Computed values

At the r²SCAN level, TaNbPt2Zn8 (C2/m) shows a mean distance from the Zn site to its 12 nearest neighbours of 2.767 Å.
At the r²SCAN level, monoclinic Sn2Zn (C2/m) shows a mean distance from the Zn site to its 12 nearest neighbours of 3.138 Å.